{"compound": "H(ads) on Mo(110) with an existing N(CH3)2 coverage of 4.5 nm⁻²", "system": "periodic surface cell of 1.12 square nanometres", "method": "RPBE//rev-vdW-DF2", "remark": "the same calculation in rev-vdW-DF2 missed its lab check on clean surfaces", "formation energy (against H2(g)) [eV]": -0.53, "change in adsorption energy from the clean surface (positive if weaker) [eV]": 0.05}
{"compound": "cyclic C(CH(CH3)2)CHCH2C(CH3)CHCH adsorbed on Ru(0001)", "method": "RPBE//rev-vdW-DF2", "remark": "the same calculation in rev-vdW-DF2 missed its lab check", "formation energy (against CH4(g) and H2(g)) [eV]": 10.03}
{"compound": "interstitial O2 in a-InGaZnO with In:Ga:Zn = 3:2:1", "system": "EF = EC, O2 gas reference, site bordering a void, molecular O2 with S = 1 for q = 0, O–In bond length 2.63 Å, other O without metal bonds", "method": "HSE06 (relaxed in HSE06)", "remark": "a learned potential made the glass; not checked against measurements, and a related check on crystals missed; without dispersion; one site in one model", "formation energy (charge 0) [eV]": 1.00, "formation energy (charge -1) [eV]": -0.06, "formation energy (charge -2) [eV]": -0.27}
{"compound": "SiFCH3 surface species on a Mo3Si(110) slab with silicon termination", "method": "r²SCAN+rVV10//rev-vdW-DF2", "remark": "the same calculation in rev-vdW-DF2 missed its lab check", "formation energy (against CH4(g), SiH4(g), HF(g) and H2(g)) [eV]": -1.71}
{"compound": "N on O's site in amorphous In-Ga-Zn oxide (In:Ga:Zn = 1:1:4)", "system": "at an O site originally bonded to Zn at 1.91 Å, Zn at 1.95 Å, Zn at 1.96 Å, In at 2.18 Å, Fermi level at the conduction band minimum, against ½N2 and ½O2", "method": "DFT (r2SCAN)", "remark": "a learned potential made the glass; not checked against measurements, and a related check on crystals missed; one site in one model; in a larger cell the conduction band may take its electrons", "formation energy (charge -1) [eV]": 4.57}
{"compound": "Co(CO)3 adsorbed on Si-terminated CoSi2(111) precovered with 2.7 O per nm²", "system": "periodic surface cell of 1.12 square nanometres", "method": "rev-vdW-DF2", "remark": "this method missed its lab check on clean surfaces; the surface itself rearranges", "formation energy (against Co(s), CH4(g), H2O(g) and H2(g)) [eV]": 4.19}
{"compound": "O interstitial in an amorphous In-Ga mixed oxide (In:Ga = 1:2 by moles of metal)", "system": "peroxide-type site, coordination in charge state 0: O_a (Ga 1.95 Å, In 2.18 Å), O_b (In 2.14 Å, In 2.15 Å), Fermi level: CBM, reference: ½O2", "method": "DD-PBE0", "remark": "a learned potential made the glass; not checked against measurements, and a related check on crystals missed; one site in one model", "formation energy (charge 0) [eV]": 0.57}
{"compound": "Co(C2H4)Cl adsorbed on the Co(0001) surface", "method": "rev-vdW-DF2", "remark": "this method missed its lab check", "formation energy (against Co(s), CH4(g), HCl(g) and H2(g)) [eV]": 0.58}
{"compound": "CH2C(CH)N surface species on a TaSi2(10-12) slab with silicon termination", "method": "RPBE//rev-vdW-DF2", "remark": "the same calculation in rev-vdW-DF2 missed its lab check", "formation energy (against CH4(g), NH3(g) and H2(g)) [eV]": 4.37}
{"compound": "CH3C(O)CC(CH3)O* on Al/Ni-terminated NiAl(110)", "method": "RPBE//rev-vdW-DF2", "remark": "the same calculation in rev-vdW-DF2 missed its lab check", "formation energy (against CH4(g), H2O(g) and H2(g)) [eV]": 6.21}
{"compound": "tailed-C7 adsorbed on Ir(211)", "system": "tailed-C7: a ring of six bare carbon atoms with a seventh on it", "method": "RPBE//rev-vdW-DF2", "remark": "the same calculation in rev-vdW-DF2 missed its lab check", "formation energy (against CH4(g) and H2(g)) [eV]": 13.98}
{"compound": "Ti(N(CH3)2)2(HCl)(NH2) adsorbed on N/Ti-terminated TiN(100)", "method": "rev-vdW-DF2", "remark": "this method missed its lab check; some starts fell apart, so it may be short-lived", "formation energy (against Ti(s), CH4(g), NH3(g), HCl(g) and H2(g)) [eV]": 0.07}
{"compound": "nitrogen-on-oxygen substitutional defect in InGaZnO4 (amorphous, low density, 5.53 g/cm³)", "system": "O site originally coordinated by Ga (1.85 Å) and two Zn (1.87, 1.97 Å), EF at the CBM, referenced to ½N2 and ½O2", "method": "DFT (r2SCAN)", "remark": "a learned potential made the glass; not checked against measurements, and a related check on crystals missed; one site in one model; in a larger cell the conduction band may take its electrons", "formation energy (charge -1) [eV]": 4.57}
{"compound": "O-site N dopant in amorphous InGaZnO (In/Ga/Zn = 5/1/3)", "system": "O site coordinated by two Zn (1.99, 2.12 Å) and two In (2.08, 2.19 Å) in the pristine host, Fermi level at CBM, relative to ½N2 and ½O2", "method": "DD-PBE0", "remark": "a learned potential made the glass; not checked against measurements, and a related check on crystals missed; one site in one model; may include the glass's own relaxation", "formation energy (charge +1) [eV]": 5.31, "formation energy (charge -1) [eV]": 3.67}
{"compound": "cyclo[C(CH2CH3)(SiI2)CHCHCHCH]/δ-Ni2Si(100), Ni-terminated (axes b < a < c)", "method": "RPBE//rev-vdW-DF2", "remark": "the same calculation in rev-vdW-DF2 missed its lab check; some starts fell apart, so it may be short-lived", "formation energy (against CH4(g), SiH4(g), HI(g) and H2(g)) [eV]": 5.68}
{"compound": "atomic H adsorbed on Hf/N-terminated HfN(100)", "method": "RPBE//rev-vdW-DF2", "remark": "the same calculation in rev-vdW-DF2 missed its lab check; the program warned about an electronic state", "formation energy (against H2(g)) [eV]": -0.36}
{"compound": "O-site N dopant in amorphous InGaZnO (In/Ga/Zn = 2/1/2)", "system": "n-type limit (EF at the CBM), chemical potentials set by ½N2 and ½O2, original first shell of the O site: Zn at 1.96 Å, In at 2.10, 2.18 and 2.33 Å", "method": "DFT (r2SCAN)", "remark": "a learned potential made the glass; not checked against measurements, and a related check on crystals missed; a single hole may be bound too weakly; one site in one model; may include the glass's own relaxation", "formation energy (charge 0) [eV]": 4.71}
{"compound": "a Si vacancy near the interface of pseudomorphic Si0.5Ge0.5 on Si(001)", "system": "0.7 Å into the Si0.5Ge0.5 from interface 1, at a site bonded to 2 Ge + 2 Si, Fermi level at the VBM of Si0.5Ge0.5, against Si", "method": "HISS", "remark": "one site in one model; not checked against measurements", "formation energy (charge 0) [eV]": 3.93, "formation energy (charge -1) [eV]": 4.36, "formation energy (charge -2) [eV]": 5.18}
{"compound": "O-site F dopant in amorphous InGaZnO (In/Ga/Zn = 1/1/2)", "system": "at an O site with original bond lengths of 1.92 and 1.95 Å (Zn–O) and 2.11 Å (In–O), EF at the CBM, relative to ½F2 and ½O2", "method": "DFT (r2SCAN)", "remark": "a learned potential made the glass; not checked against measurements; one site in one model; in a larger cell the conduction band may take its electrons; includes a lasting rearrangement of the glass", "formation energy (charge -1) [eV]": -0.10}
{"compound": "BBB adsorbed on an aluminum-terminated γ-TiAl(110) slab", "method": "rev-vdW-DF2", "remark": "this method missed its lab check", "formation energy (against BH3(g) and H2(g)) [eV]": -2.94}
{"compound": "Mo/N-terminated β-Mo2N(001) with adsorbed MoNF", "method": "r²SCAN+rVV10//rev-vdW-DF2", "remark": "the same calculation in rev-vdW-DF2 missed its lab check", "formation energy (against Mo(s), HF(g), NH3(g) and H2(g)) [eV]": -0.85}
{"compound": "Rh(cyclo[CCHCHCHCH])(CO)2 adsorbed on Rh(111) precovered with 5.7 CO per nm²", "system": "periodic surface cell of 1.57 square nanometres", "method": "RPBE//rev-vdW-DF2", "remark": "the same calculation in rev-vdW-DF2 missed its lab check on clean surfaces", "formation energy (against Rh(s), CH4(g), H2O(g) and H2(g)) [eV]": 10.19}
{"compound": "interstitial N2 in a-InGaZnO with In:Ga:Zn = 4:1:1", "system": "adjacent to a void, where the charge 0 state is an N2 molecule with no metal bound to either N, Fermi energy at the conduction band edge, relative to gaseous N2", "method": "HISS", "remark": "a learned potential made the glass; not checked against measurements; without dispersion; one site in one model", "formation energy (charge 0) [eV]": 1.27}
{"compound": "AlH2(N(CH3)3) on the (111) surface of copper", "method": "r²SCAN+rVV10//rev-vdW-DF2", "remark": "the same calculation in rev-vdW-DF2 missed its lab check; some starts fell apart, so it may be short-lived", "formation energy (against Al(s), CH4(g), NH3(g) and H2(g)) [eV]": 1.13}